DFT results

| Crystal | Theory | Remark | Hopping diffusion barrier in the easiest direction [eV] | Hopping diffusion barrier in the second easiest direction [eV] | Barrier for exchange with a surface atom [eV] |
|---|---|---|---|---|---|
| single Mo atom adsorbed on a pseudomorphic Zn bilayer on Cu(100) | DFT (PBEsol) | not checked against measurements; the search for paths was incomplete; a lower site may have been missed; the adatom is metastable, as it's lower once it enters or rearranges the surface; it may sink or react before it hops; the adatom is partly embedded, or the surface buckles under it; probably depends on the cell's size; functionals disagree on its spin; the added element's arrangement is assumed | 0.566 | 0.566 | 0.015 |